Computed values

Task: estimate the PBEsol ΔSCF on r2SCAN+rVV10 geometries result for a surface Mo atom (bonded to 10 Mo, and to N and Ta of the adsorbate; 0.2 Å above the adsorbate-free surface's top heavy atom) beside reacted Ta(NMe2)5 (split into C8H24N4Ta (on Mo) and C2H6N (on Mo)) on bare Mo(110) slab (coverage 0.89 × 10¹⁴ cm⁻²) (remark: its lab check passed, but had no case like this; other products may be lower).
Answer: Mo 3d5/2 core-level binding energy relative to E$_{F}$ (calibrated against one experimental peak) 227.85 eV and Mo 3d5/2 binding energy shift relative to the substrate peak -0.04 eV